MACE-MPA-0 (machine-learned potential) predicts that BaGe2 (R-3m) has a formation energy from the elements of -0.39 eV atom⁻¹.